First-principles data

InGaSe2 (Pmma), sheet, 1 layer by HSE06+D3 → theoretical smallest valence-to-conduction band gap at the same k-point 2.613 eV, directional harmonic mean hole mass ⟨1/mh*⟩⁻¹ 2.852 m_0
Ni6CuAl5 (Immm, no. 71), substitutional Fe on the Ni site (FeNi) (next to 6 Al, 2 Cu and 6 Ni), 16.7% Fe substitution by PBEsol (remark: doubtful) → total spin moment ms of the cell 0.345 μB, largest single-site spin moment (m_max) 0.346 μB
WAl3 (C2/m, no. 12), neutral H interstitial (H_i), supercell size: 32 atoms, chemical potential limit: W-rich by r2SCAN+D3(BJ)-ATM+SOC (remark: doubtful: it includes the strain energy of another functional's geometry) → defect formation energy 0.51 eV
Hf6TiC7 (R-3m), neutral C vacancy (site 1 of 4), 42-atom cell, from the pure elements by r2SCAN-L (remark: doubtful: it includes the strain energy of another functional's geometry) → defect formation energy 1.09 eV
AuBiO2 (C2/m, no. 12), neutral antisite Bi on the Au sublattice (BiAu) (site 2 of 2), 32-atom host supercell by vdW-DF-cx (remark: doubtful: the moment doesn't fit the electron count, so bands are partly filled on this k-mesh) → total spin moment ms of the cell 1.333 μB, largest single-site spin moment (m_max) 0.631 μB
Ta3Nb4Rh, (110)-cut slab, roughly 9 Å in thickness, outermost Nb sites occupied by V by r2SCAN → electronic DOS in a window of about ±0.2 eV centered on the Fermi energy 0.880 states/eV per atom, spin polarization near EF -2.49 %, largest single-site spin moment (m_max) 2.140 μB
InGa2N2As (P3m1), (11-20) surface, 3.6 Å film by HSE06 → E_vac − E_CBM 3.21 eV
cubic potassium hexafluoromanganate(IV), substitutional Sr on the K site (SrK), site fraction 1/8 by r2SCAN → unit-cell edge length a 8.065 Å, mean dopant–neighbour distance over the 12 closest atoms 2.718 Å, change in cell volume per atom -1.924 %
W5Mo4(100) surface (C2/m, no. 12), slab thickness = 9.4 Å by PBEsol → electron work function 4.20 eV
Cd5HgTe6 (P31m, no. 157) by r2SCAN → me* 0.07 m_0
Cd4ZnS4Se(11-20) surface (R3m, no. 160), slab thickness = 4.1 Å by r2SCAN → theoretical band gap Eg 2.53 eV
MgAu2Ga(10-10) surface (P6_3/mmc, no. 194), slab thickness = 3.8 Å by MGGAC → theoretical band gap Eg 0.00 eV
Ni3Ag6InSb (Cm) by BEEF-vdW (remark: doubtful: it includes the strain energy of another functional's geometry) → formation enthalpy 0.17 eV atom⁻¹
Bi2Sb4Se3Te6 (P1, no. 1), substitutional As on the Se site (AsSe) (next to 1 Bi and 5 Sb), site fraction 1/6 by HSE06+D3(BJ) (remark: doubtful: it includes the strain energy of another functional's geometry) → substitutional energy 1.19 eV
barium iron niobate (Fm-3m, no. 225) by HSE06 (remark: not the ground state) → net magnetization 0.50 μ_B/atom
ZrTiSe4 (P2/m, no. 10), substitutional Sb on the Zr site (SbZr), site fraction 1/4 by r2SCAN → electronic DOS in a window of about ±0.4 eV centered on the Fermi energy 0.244 states/eV per atom
SiBiTe3, neutral missing Te atom (VTe) in a sheet, 30-atom host supercell by HISS → E_vac − E_CBM 4.16 eV
Nb2SiC (P6_3/mmc, no. 194) by r2SCAN+rVV10 → electronic DOS in a window of about ±0.4 eV centered on the Fermi energy 0.340 states/eV per atom
Na2Ge3P3 (P-1), Sb substituting for P (site 3 of 3), 1 in 18 by HSE06 (remark: doubtful: the cell isn't fully relaxed) → theoretical widest DOS gap near the Fermi level EF 1.696 eV, theoretical E_LUMO − E_HOMO 1.696 eV
Sr3AsSb (Pmmn, no. 59) by r2SCAN → me* 0.50 m_0
zirconium ditelluride (C2/m, no. 12) by HSE06 → atomic volume 26.4 Å³ per atom
Zr2Ge, (100)-cut slab, ≈10-Å-thick layer by PBEsol → unit-cell edge length a 3.904 Å, b 7.686 Å, ⟨dNN⟩ 2.779 Å, distance between the outermost atomic planes 8.242 Å
Sc2RuNi (P4/mmm, no. 123), substitutional Cu on the Ni site (CuNi), site fraction 1/8 by LDA → electronic DOS in a window of about ±0.4 eV centered on the Fermi energy 0.480 states/eV per atom
LiAl2In3S4Se4 (P-4, no. 81) by PET-OMAD-S (machine-learned potential) → formation enthalpy -0.77 eV atom⁻¹
PtS2 (R-3m), sheet, 2 layers by LDA → energy of cleavage 0.49 J/m²
PtAg2Cu3(11-20) surface (R3m, no. 160), slab thickness = 4.1 Å by PBEsol → electron work function 4.66 eV
Y6VO12 (R-3, no. 148), neutral Li interstitial (Li_i), 38-atom host supercell by BLYP+U (remark: doubtful: a missing or small moment may come from starting with too little spin, or none) → total spin moment ms of the cell 0.001 μB, largest single-site spin moment (m_max) 0.000 μB
Pd3Al (Pm-3m, no. 221) by r2SCAN → atomic volume 14.5 Å³ per atom
KAuTe (P6_3/mmc, no. 194), substitutional Sb on the Te site (SbTe), site fraction 1/8 by HSE06 (remark: doubtful) → total spin moment ms of the cell 0.000 μB, largest single-site spin moment (m_max) 0.000 μB
Cd3SSeTe (Imm2, no. 44) by r2SCAN → atomic volume 29.7 Å³ per atom
Co4Pd3Pt (Cm, no. 8) by r2SCAN → electronic DOS in a window of about ±0.4 eV centered on the Fermi energy 0.818 states/eV per atom, spin polarization near EF -71.13 %, largest single-site spin moment (m_max) 2.135 μB
Cs2Al2P2S (C2/m, no. 12), neutral antisite P on the S sublattice (PS), supercell size: 35 atoms, reference: pure elements by HSE06 → defect formation energy 2.67 eV